compound & system & method & remark & result \\
\hline
otherwise clean Si(001)-2×1, with one C atom in the nearest like top site that isn't bonded to the site & reaction Cl* + H* → HCl(g) (recombinative desorption) at neighbouring atoms of two dimers in one row (Si-Cl and Si-H), 2.36 nm² cell & r²SCAN+rVV10 & a state with two lone dangling bonds may have a lower, spin-polarized form & change in zero-point energy on reaction to the separated products -0.08 eV \\
H-terminated Si(110) (one H per surface Si atom) & etch step (*Si)(*SiH)SiH2 + H(g) → (*Si)SiH3 + *SiH• (H• breaking the Si-Si chain bond; once the site has reacted with 1 H2), cell area 1.25 nm² & r²SCAN+rVV10 & other bonds change too & ZPE correction to the reaction energy (separated reactants → product) 0.10 eV \\
hydroxylated monoclinic ZrO2(001), with 7.5 bridging OH per nm² & reaction O-H* + Zr(NMe2)4 → O-Zr(NMe2)3* + HNMe2 (first ligand exchange), 1.07 nm² cell & r²SCAN+rVV10 & other bonds change too & zero-point correction to ΔE_rxn, from the separated reactants to the separated products 0.04 eV \\
F-terminated Si0.5Ge0.5(100)-(2×1) with one F per dimer atom & etch step (*Ge)(*GeF)(*Si)SiF + F2(g) → (*Ge)(*GeF)SiF2 + *SiF (F2 breaking the Si-Si back bond), initial coordination shell of Si: F at 1.59 Å, Si at 2.35 Å, two Ge at 2.39 and 2.47 Å, rupture of the 2.35 Å bond, supercell area 1.22 nm² & r²SCAN+rVV10 & one random arrangement of the alloy & ZPE correction to the reaction energy (separated reactants → product) 0.08 eV \\
AlN glass & reaction Al-N + H2O → Al-OH + H-N of one molecule with one Al-N bond, site: one bond selected for low TS energy, length: 1.86 Å, attacked Al neighbours: 4 N, leaving N neighbours: 4 Al, angles to the bond at N: 86°, 107°, 162° & r²SCAN+rVV10 & a learned potential made the glass; other bonds change too; the molecule falls apart with no barrier; the attacked bond doesn't fully break & ΔE_ZPE for the reaction (starting from the free gas and the empty glass) 0.10 eV \\
amorphous Hf2Si2O5N2 & reaction Hf-O + HF → Hf-F + H-O of one molecule with one Hf-O bond, at one 1.96 Å bond picked for a low product, with the attacked Hf bonded to 6 O, and the leaving O to 2 Hf at an angle of 147° to the bond & r²SCAN+rVV10 & a learned potential made the glass; other bonds change too; the molecule splits at another bond first; the attacked bond doesn't fully break & ΔE_ZPE for the reaction (starting from the free gas and the empty glass) 0.09 eV \\
Ir(111) + 1.0 F nm⁻² (terrace) & etch step *Ir + *F → IrF(g) (the Ir is an adatom, and takes F from the terrace), 1.02 nm² supercell & r²SCAN+rVV10 & another form of the site takes a further ligand with no barrier; the open-shell product is less sure & zero-point vibrational energy correction to the reaction energy, final state the separated products -0.02 eV \\
a-SiO2 with a surface Si-CH3 concentration of 4.1 × 10¹⁴ cm⁻² & etch step (*O)2Si(CH3)2 + HF(g) + H2O(g) → (*O)2SiF(CH3) + CH4(g) + H2O(g) (HF replacing CH3, with H2O as the proton's relay), fourfold-coordinated Si, initially 1.64/1.65 Å from its O neighbors and 1.84/1.85 Å from its C neighbors, 1.85 Å bond dissociates, 1.45 nm² simulation cell & r²SCAN+rVV10 & may include the release of crowding strain; one patch of a glass that a learned potential made; one site of one small amorphous model & change in zero-point energy from isolated reactants to isolated products 0.04 eV \\
bare C54-TiSi2(001) & etch step CCl4(g) → CCl (on 2 Si and 1 Ti) + Cl (on 1 Si and 1 Ti) + 2 Cl (each on 1 Ti) (CCl4 breaking its C-Cl bond), 1.57 nm² supercell & r²SCAN+rVV10 & the surface is metastable, as it has a lower form & zero-point energy correction to the reaction energy, from separated reactants to product -0.03 eV \\
W(110) with 8.0 F per nm² on its terrace & etch step *WF3 + *F → WF4(g) (the W is an adatom, and takes F from the terrace), 1.13 nm² cell & r²SCAN+rVV10 & a structure isn't fully relaxed & zero-point vibrational energy correction to the reaction energy, final state the separated products -0.02 eV \\
hydroxylated β-Ga2O3(010), with 5.8 terminal OH and 5.8 bridging OH per nm² & etch step *Ga + *OH + HCl(g) → *Ga-Cl + H2O(g) (HCl turning OH into H2O), cell area 1.37 nm² & r²SCAN+rVV10 & - & change in zero-point energy from isolated reactants to isolated products 0.05 eV \\
2×1-reconstructed clean Ge(001) surface at +1.5% biaxial in-plane strain & reaction Si2H6(g) → SiH3* + SiH3* (dissociative adsorption; the two halves go to facing atoms of two dimer rows) at whichever two nearby dimer atoms give the lowest path (bare Ge and bare Ge), 2.64 nm² supercell & r²SCAN+rVV10 & other bonds change too; the product isn't quite the equation's & zero-point energy correction to the reaction energy from the separated reactants to the product -0.03 eV \\